Computed values

Crystal, Symmetry, Case, Functional, Remark, Result
ordered FeS0.5Se0.5, -, "free-standing 2D crystal, uniaxial strain of -1.5% parallel to the shortest primitive vector", DFT-PBEsol, doubtful, shortest Fe nearest-neighbour distance 2.140 angstrom
Fe2CoNiB4, No. 6, -, DFT-PBE, -, shortest Fe nearest-neighbour distance 2.110 angstrom; longest Fe bond length in the first coordination shell 2.153 angstrom
MnFe2Co, No. 10, -, DFT-PBE, -, shortest Fe nearest-neighbour distance 2.434 angstrom; longest Fe bond length in the first coordination shell 2.471 angstrom
RuFeS4, No. 10, -, DFT-PBEsol, -, shortest Fe nearest-neighbour distance 2.210 angstrom; longest Fe bond length in the first coordination shell 2.245 angstrom
InFeNP, No. 25, (001) in-plane biaxial strain of -3%, DFT-PBEsol, doubtful, shortest Fe nearest-neighbour distance 1.800 angstrom; longest Fe bond length in the first coordination shell 1.800 angstrom
ordered FeGe0.5Si0.5, No. 4, -, DFT-PBE, -, shortest Fe nearest-neighbour distance 2.299 angstrom; longest Fe bond length in the first coordination shell 2.846 angstrom
Fe2InP, No. 4, -, DFT-PBEsol, -, shortest Fe nearest-neighbour distance 2.157 angstrom; longest Fe bond length in the first coordination shell 2.290 angstrom
FeBN2, No. 164, -, rev-vdW-DF2, doubtful, shortest Fe nearest-neighbour distance 1.725 angstrom; longest Fe bond length in the first coordination shell 1.725 angstrom